Q: What does r²SCAN+rVV10 give for the (001) surface of Ca5Se4S (Immm) (ending in half a plane of CaS over CaSe)?
A: The mean tensile surface stress (τ_11 + τ_22)/2 is 0.4 N/m.

Task: estimate the DFT (r2SCAN) result for the (20-1) surface of Ca2Cu2Al3 (C2/m) (ending in half a plane of Ca over Al).
Answer: mean tensile surface stress (τ_11 + τ_22)/2 1.0 N/m

Q: What does DFT (r2SCAN) give for the (001) facet of MoRu3 (Pmmn, #59) (top layer 2 Ru, then MoRu)?
A: The mean tensile surface stress (τ_11 + τ_22)/2 is 3.0 N/m.

Q: What does DFT (r2SCAN) give for the (10-12) facet of AlN3Y4 (P6_3/mmc, #194) (top layer half a layer of Y, then N, Al, half a layer of Y, YN, half a layer of Y, Y, 2 N, N, Al, Y, half a layer of Y and YN)?
A: The mean tensile surface stress (τ_11 + τ_22)/2 is 2.0 N/m.

Task: estimate the DFT (r2SCAN) result for the (001) facet of AgInMg2S4 (I-42m, #121) (top layer half a layer of Mg, then 2 S).
Answer: mean tensile surface stress (τ_11 + τ_22)/2 -0.3 N/m

Q: What does DFT (r2SCAN) give for the (10-10) facet of S3Ti2 (R-3, #148) (top layer S3Ti2, then S3Ti2)?
A: The mean tensile surface stress (τ_11 + τ_22)/2 is -0.6 N/m.

Q: What does r²SCAN+rVV10 give for the (001) facet of LaS6Sn3 (P2_1/m, #11) (top layer Sn, then S)?
A: The mean tensile surface stress (τ_11 + τ_22)/2 is 1.0 N/m.

Q: What does DFT (r2SCAN) give for the (110) surface of NbCoIrZn (F-43m) (ending in NbCoIrZn over NbCoIrZn)?
A: The mean tensile surface stress (τ_11 + τ_22)/2 is 3.5 N/m.